Simulation summary

When Al on Si's site next to Si on N's site in β-Si3N4 (P63/m) (on the N site with 3 Si neighbours at a mean 1.73 Å, net spin 0 μB at charge 0 and 1 μB at charge -1, in a metastable form at charge -1) is calculated with DD-r2SCAN (remark: one charge is never the lowest (negative U); the pair isn't bound at some charges; other motions may carry the capture; such barriers missed their lab check, and real ones can be far lower), the Marcus barrier for hole capture in charge state -1 is 2.10 eV.

When a Zn atom (bonded to 5 O at 1.94 to 2.50 Å) in amorphous multicomponent oxide with In, Ga and Zn cations in a mole ratio of 2:1:3 (defect-free, melt-quenched sample 4) is calculated with r2SCAN with semicore states (remark: such values missed their lab check; a learned potential made the glass; the sign means little, as η is near 1), the ⁶⁷Zn quadrupole coupling C_Q (eQV_zz/h) is -19.3 MHz.